Within SCAN, hexagonal Sc$_8$B$_{15}$C (P-6m2, #187) is found to have a DOS near E$_F$ (about ±0.4 eV) of 0.271 states/eV per atom.